## NaBa2Ge2 in P4/mbm
r²SCAN results
bulk modulus: 25 GPa

## Zn₆Ge₅SiAs₁₂ in I4̄
r²SCAN results
bulk modulus: 71 GPa

## TaWN₂ in P6̄m2
PBEsol results
bulk modulus: 384 GPa

## ZnBeSeS in R3m
r²SCAN+rVV10 results
bulk modulus: 81 GPa

## SbTe in R-3m
r²SCAN+D4 results
bulk modulus: 58 GPa

## Sc₄AlP₅ in I4/m
r²SCAN results
bulk modulus: 102 GPa

## HgCd4Te5 in R3m
r²SCAN+rVV10 results
bulk modulus: 43 GPa

## Zr2(BO4)(PO4) in I-4m2
r²SCAN results
bulk modulus: 223 GPa

## CsPt9CuSiAs2 in Amm2
r²SCAN results
bulk modulus: 95 GPa

## BiSc₂O₂ in I4/mmm
r²SCAN results
bulk modulus: 86 GPa

## Mn3GeAs4 in I-42m
r²SCAN results
bulk modulus: 62 GPa

## SrSn2As2 in R-3m
r²SCAN results
bulk modulus: 44 GPa